Calculated properties

Crystal & Space group & Functional & Result \\
\hline
Sr8Bi5Te & I-4 & r²SCAN+rVV10 & field gradient Vzz (Te) 5.33 ×10²¹ V/m²; field gradient's asymmetry (Te) 0.00 \\
VCr5Rh6 & Immm & r2SCAN & field gradient Vzz (V) 0.98 ×10²¹ V/m²; field gradient's asymmetry (V) 0.56; quadrupole coupling size (V) 1.23 MHz; highest NQR line (V) 0.256 MHz \\
K2AgGa3F12 & R-3m & r2SCAN & field gradient Vzz (K) -0.60 ×10²¹ V/m²; field gradient's asymmetry (K) 0.00; quadrupole coupling size (K) 0.880 MHz; highest NQR line (K) 0.440 MHz; field gradient Vzz (Ag) 7.48 ×10²¹ V/m²; field gradient's asymmetry (Ag) 0.00 \\
Cs2CrTiS4 & Fddd & r²SCAN+rVV10 & field gradient Vzz (Cs) 5.64 ×10²¹ V/m²; field gradient's asymmetry (Cs) 0.20; quadrupole coupling size (Cs) 0.468 MHz; highest NQR line (Cs) 0.100 MHz; field gradient Vzz (Cr) 3.80 ×10²¹ V/m²; field gradient's asymmetry (Cr) 0.94 \\
Hf5CN4 & R-3m & r2SCAN & field gradient Vzz (C) 0.37 ×10²¹ V/m²; field gradient's asymmetry (C) 0.00 \\
BaIn2P2 & P21/c & r²SCAN+rVV10 & field gradient Vzz (Ba) 3.91 ×10²¹ V/m²; field gradient's asymmetry (Ba) 0.86; quadrupole coupling size (Ba) 22.3 MHz; highest NQR line (Ba) 12.5 MHz \\
RbPbCuCl4 & P2_1/m & r²SCAN+rVV10 & field gradient Vzz (Rb) -2.47 ×10²¹ V/m²; field gradient's asymmetry (Rb) 0.10; quadrupole coupling size (Rb) 7.99 MHz; highest NQR line (Rb) 4.00 MHz; field gradient Vzz (Pb) 14.4 ×10²¹ V/m²; field gradient's asymmetry (Pb) 0.46 \\
KCeTeBr2 & Cmcm & r²SCAN+rVV10 & field gradient Vzz (Br) 4.81 ×10²¹ V/m²; field gradient's asymmetry (Br) 0.47; quadrupole coupling size (Br) 35.9 MHz; highest NQR line (Br) 18.6 MHz \\
C22H13BrO3 & P-1 & r²SCAN+rVV10 & field gradient Vzz (Br) 73.9 ×10²¹ V/m²; field gradient's asymmetry (Br) 0.17; quadrupole coupling size (Br) 551 MHz; highest NQR line (Br) 277 MHz \\
MgPa2O6 & Pnnm & r2SCAN & field gradient Vzz (Mg) -1.08 ×10²¹ V/m²; field gradient's asymmetry (Mg) 0.59; quadrupole coupling size (Mg) 5.20 MHz; highest NQR line (Mg) 1.47 MHz; field gradient Vzz (Pa) -23.4 ×10²¹ V/m²; field gradient's asymmetry (Pa) 0.11 \\
Y2GaAlC & P4/mmm & r2SCAN & field gradient Vzz (C) 1.59 ×10²¹ V/m²; field gradient's asymmetry (C) 0.00 \\
HfCo4Cu & F-43m & r2SCAN & field gradient Vzz (Hf) 0.00 ×10²¹ V/m²; field gradient Vzz (Co) -3.75 ×10²¹ V/m²; field gradient's asymmetry (Co) 0.00; quadrupole coupling size (Co) 38.0 MHz; highest NQR line (Co) 8.15 MHz; field gradient Vzz (Cu) 0.00 ×10²¹ V/m² \\